compound; space group; functional; min. optical phonon freq. at Γ (imag. as negative) [cm^-1]
Zr4NiSi; I422; MACE-MPA-0 (machine-learned potential); 84.54